DFT results

r2SCAN+U predicts that Ba2 H1 O22 P6 V3 in P-1, #2 has a 3p-projected electron count per P site in the occupied bands of 1.0, a P 3p-band center vs. VBM (occupied states) of -6.87 eV, a 2p-projected electron count per O site in the occupied bands of 5.0 and an O 2p-band center vs. VBM (occupied states) of -4.60 eV.